Simulation summary

| compound | symmetry | system | functional | remark | result |
|---|---|---|---|---|---|
| MoN | Pnma | Os migration by the vacancy mechanism, on Mo's site, paired with a vacancy of Mo, axes b < c < a | RPBE on r2SCAN geometries | not checked against measurements; the perfect host can distort, which makes this less sure | impurity–vacancy binding energy (positive if attractive) 0.35 eV |
| alpha-Al₂O₃ | - | substitutional Zr impurity at the Al site complexed with a substitutional N impurity at the O site, charge +1, spin 1/2, about C1 symmetry, nucleus: Zr with 5 O at 1.97 to 2.17 Å and 1 N at 2.18 Å, part of the defect, 2.18 Å from the atom with the most spin | DFT-HSE06 | - | e²qQ/h (⁹¹Zr) -39.1 MHz; asymmetry of the EFG tensor 0.11; local spin population from Voronoi analysis 0.016 electrons; s-orbital spin population in the atom's PAW sphere 0.006 electrons; N_p↑ − N_p↓ in the atom's PAW sphere 0.006 electrons; N_d↑ − N_d↓ in the atom's PAW sphere 0.001 electrons |
| the reaction CH3N* → CH2N* + H* on Sc/Si-terminated ScSi(010) (axes c < a < b) | - | - | rev-vdW-DF2 | not checked against measurements | energy of reaction with all species adsorbed separately -0.01 eV |
| SiHCl₃* dissociating to SiHCl₂* and Cl* on δ-Ni₂Si(100) (b < a < c), Ni-terminated and precovered with 22.9 Ni/nm² | - | lateral cell area: 1.05 nm² | RPBE//rev-vdW-DF2 | the saddle is mainly another motion than the bond's breaking; it binds differently on the clean surface | transition-state destabilisation relative to the clean surface, both energies referenced to the gas (positive = less stable) 0.72 eV |
| monoclinic HfO2 | P21/c | Ta on Hf's site next to Zr on Hf's site, charge -1, spin 1, about C1 symmetry, nucleus: Ta with 7 O at 2.10 to 2.26 Å, part of the defect and with the most spin | PBEsol on HSE06 geometries | - | local spin population from Voronoi analysis 1.010 electrons |
| Zn₄SeS₃ | P-43m | substitutional N impurity at the S site, ordered phase of the alloy | G0W0@r2SCAN + r2SCAN relaxation energies | not converged with the cell's size; may be too deep; the host's gap may be too narrow; not checked against measurements | acceptor level (0/-1) above E_v 0.24 eV |
| WO₃ | P2₁/c | substitutional Ce impurity at the W site | DD-RSH-CAM | less sure for a partly filled d or f shell; a charge may not be stable; not checked against measurements | double donor level (+2/+1) above E_v 1.55 eV; double donor level (+2/+1) below E_c 2.31 eV; donor level (+1/0) above E_v 1.71 eV; donor level (+1/0) below E_c 2.15 eV |
| single adatom of In at a step of type A (square microfacet) on Pd(111) | - | - | transition-state theory on r2SCAN+rVV10 with PBEsol's prefactor | this method missed its lab check on barriers; the slab's magnetism may be an artefact; only a scale, as the barrier is under 3 kT | adatom jump rate per path on the terrace at 100 °C 8.1e+10 s⁻¹; adatom jump rate per path on the terrace at 250 °C 1.8e+11 s⁻¹; adatom jump rate per path on the terrace at 400 °C 2.9e+11 s⁻¹ |
| InAl3P4 | P-43m | Cu on Al's site, an ordered alloy | DFT-HSE06 | less sure for a partly filled d or f shell; the host's gap may be too narrow; this method missed its lab check | acceptor level (0/-1) above E_v 0.60 eV; acceptor level (0/-1) below E_c 1.80 eV; double acceptor level (-1/-2) above E_v 1.27 eV; double acceptor level (-1/-2) below E_c 1.13 eV |
| GaAlAs₂ (P-4m2) doped with silicon to 3.4×10²⁰ cm⁻³ (3.12% of the gallium sites) | - | periodically doped ordered alloy, neutral impurities, r2SCAN cell parameters from before doping, excluding SOC | LAK on r2SCAN geometries | the same calculation in HSE06 missed its lab check | calculated doping-induced band gap change between the host-like band edges -0.052 eV |
| monoclinic Ga₂O₃ | - | O-site vacancy complexed with a substitutional Li impurity at the Ga site, q = 0, sites: O (3 Ga at 1.84–1.94 Å) and Ga (4 O at 1.84–1.87 Å) | DFT-r2SCAN | such values missed their lab check, which had only other elements | initial-state Ga 2p core-level binding energy shift relative to the pristine crystal, averaged over 2 atoms at 3.0 Å from the defect center (lower value of 2 inequivalent site types at that distance) -0.40 eV; average initial-state Ga 2p core-level shift (CLS, binding-energy scale) from pristine bulk for 2 atoms in the shell 3.0 Å from the defect center, higher in value of the shell's 2 environments 0.72 eV |
| the reaction TaBr5* → TaBr4* + Br* on Si-terminated TaSi2(10-12) precovered with 6.5 I per nm² | - | 1.53 nm² cell | harmonic transition-state theory on r2SCAN+rVV10//rev-vdW-DF2 | the same calculation in rev-vdW-DF2 missed its lab check on clean surfaces' barriers; the surface itself rearranges; the layer rearranges into a higher form than its reference, and a lower one may exist; the search may have missed a lower arrangement of the layer; only an estimate, as no saddle converged; may be too fast, as any rise to the separated fragments isn't counted | log10(s_r) at 300 °C, with s_r the reactive sticking coefficient without blocking by the layer -12.0 |
| amorphous oxide of In and Zn in the atomic ratio 1:2 | - | In atom (bonded to 6 O; 3.69 Å from the defect) at an O vacancy holding two H (charge 0; as two H on metals; the missing O was bonded to 2 In and 2 Zn; nearest metals In at 2.1 Å, Zn at 2.2 Å, Zn at 2.4 Å, In at 2.8 Å and Zn at 3.0 Å) | DFT-r2SCAN | such values missed their lab check, which had only other elements; a learned potential made the glass; includes a lasting rearrangement of the glass; the sign means little, as η is near 1 | ¹¹⁵In quadrupolar coupling constant C_Q 194 MHz; asymmetry η_Q of the quadrupole coupling tensor 0.99 |
| amorphous InGaZnO4 of low density (5.24 g/cm³) | - | O atom (of a hydroxyl; neighbours Zn at 2.03 Å (which has 4 O), Zn at 2.08 Å (4 O), Zn at 2.10 Å (4 O); H at 0.966 Å; 0.97 Å from the defect) at interstitial H (charge +1; as a hydroxyl; nearest metals Zn at 2.7 Å, Zn at 2.7 Å, Zn at 2.7 Å, Zn at 3.5 Å and In at 3.8 Å), 1 eV broadening, energy scale calibrated to ZnO's measured peak | LAK with a full core hole on r2SCAN geometries | such values missed their lab check; a learned potential made the glass | O K-edge onset energy (σ = 0.25 Mb) 533.40 eV; O K-edge XAS centroid (528–548 eV) 539.24 eV; 1st peak energy in O K-XANES (of 3 peaks) 536.3 eV; position of the 2nd of 3 oxygen K-edge absorption peaks 541.9 eV; O K-edge photoabsorption peak location (no. 3 of 3) 544.5 eV |
| Br/Si(111), coverage 1.3 Br nm⁻², adsorbed on the clean 2×2 adatom/rest-atom reconstruction | - | removal of one surface atom as SiBr(g), A = 1.53 nm² per surface cell | HSE06//r2SCAN+rVV10 | not checked against measurements; an upper bound | energy of removal at the most favourable site found, using surface ligands where any are needed 5.86 eV |
| HfZrO4 | Pc | C on O's site, on the O site with 2 Hf + 2 Zr neighbours at a mean 2.19 Å, net spin 0 μB at charge +4 and 1 μB at charge +3, in a metastable form at charge +4 | DD-r2SCAN | it has rearranged away from the named sites; such values missed their lab check | Franck–Condon shift d_FC in charge state +4, from the geometry of charge state +3 1.50 eV; HR factor, q = +4, starting at the q = +3 geometry 41; 1D effective phonon energy ħΩ, charge +4, +4/+3 CCD 32 meV; Franck–Condon shift d_FC in charge state +3, from the geometry of charge state +4 1.55 eV; HR factor, q = +3, starting at the q = +4 geometry 38; 1D effective phonon energy ħΩ, charge +3, +4/+3 CCD 37 meV |